Computed values

Co2LaB2 (No. 139) (at 6 GPa) was studied in LDA, where its volume per atom equals 12.1 Å³/atom.